2H-silicon carbide, starting from the wurtzite structure by GGA-PBEsol => energy relative to the R3m structure 3.21 meV/atom